First-principles data

[rev-vdW-DF2] O-transfer step from adsorbed CH3CO to the Ru(10-15) surface, CH3CO* → CH3C* + O* (remark: not checked against measurements): ΔE_rxn (species adsorbed separately) = -0.94 eV
[optB88-vdW//rev-vdW-DF2] H-transfer step from adsorbed CH3CCHC(CH)O to the Mo(321) surface, CH3CCHC(CH)O* → CH3CCHC(C)O* + H* (remark: not checked against measurements): ΔE_rxn (species adsorbed separately) = -0.68 eV